formula	space group	functional	remark	average DOS within approximately ±0.2 eV of the Fermi level [states/eV per atom]	spin polarization near the Fermi level [%]
FeNb2S6	C2/m	hybrid DFT (HSE06)	doubtful: the cells may be in different spin or electronic states, so their differences needn't come from the stated change	0.119	-30.75